First-principles data

Calculations on the (100) surface of CdZn4Se5 [I-4m2] (6.2 Å film) with LDA yield an E_vac − E_CBM of 4.14 eV.
With revTPSS, we obtain for a (11-20) slab of lithium cobalt oxide [P63mc] (5.7 Å film) an E_vac − E_CBM of 4.50 eV.
Calculations on a (10-10) slab of Cd3MgZn2O6 [P31m] (5.1 Å film) with r2SCAN+D4 yield an E_vac − E_CBM of 4.27 eV.
Calculations on a (1 0 0) slab of cassiterite (tin dioxide) (11.9 Å film) with PBEsol yield an E_vac − E_CBM of 6.53 eV. As measured, SnO2 (P42/mnm) has an electron affinity of 4.45 eV.
With revPBE, we obtain for a two-dimensional crystal of Bi2AsSbSe3Te3 (remark: doubtful) an E_vac − E_CBM of 4.54 eV.
Calculations on a (11-20) slab of BaAgAs [P63/mmc] (9.1 Å film) with HSE06 yield an E_vac − E_CBM of 2.66 eV.
Calculations on a two-dimensional crystal of MgCdCl4 [C2/m] (2 layers) with optB86b-vdW yield an E_vac − E_CBM of 3.96 eV.
Calculations on a two-dimensional crystal of tungsten disulfide with PBEsol yield an E_vac − E_CBM of 3.80 eV.
With r2SCAN, we obtain for a (0 0 1) slab of α-trititanium pentoxide (5.0 Å film) an E_vac − E_CBM of 3.67 eV.
Calculations on a two-dimensional crystal of WMoS2Se2 [Cm] (2 layers) with HSE06@PBE (remark: doubtful) yield an E_vac − E_CBM of 3.21 eV.
With PBE, we obtain for a (11-20) slab of ferroelectric lithium tantalate (7.8 Å film) an E_vac − E_CBM of 3.91 eV.
With HSE06@PBE, we obtain for a (0 1 0) slab of MgCd2SeTe2 [Cm] (9.0 Å film) an E_vac − E_CBM of 3.60 eV.
Calculations on a two-dimensional crystal of beta-gallium selenide [P63/mmc] (2 layers) with PBE+D3(BJ) yield an E_vac − E_CBM of 3.97 eV. In the lab, GaSe (phase not stated) shows an electron affinity of 3.35 eV.
Calculations on a two-dimensional crystal of MoSeTe [R3m] (4 layers) with WC (remark: doubtful: the k-points may have missed a band edge, or a crossing of bands) yield an E_vac − E_CBM of 3.49 eV.
With PBE, we obtain for the (11-20) surface of TlBiSeTe [R3m] (4.4 Å film) an E_vac − E_CBM of 3.38 eV.
With LDA, we obtain for a (0 0 1) slab of m-hafnium oxide (5.2 Å film) (remark: doubtful: the cells may differ in a second way, such as a distortion that only some of them made, so their differences needn't come from the stated change) an E_vac − E_CBM of 3.33 eV. Measurements on HfO2 (phase not stated) find an electron affinity of 2.5 eV.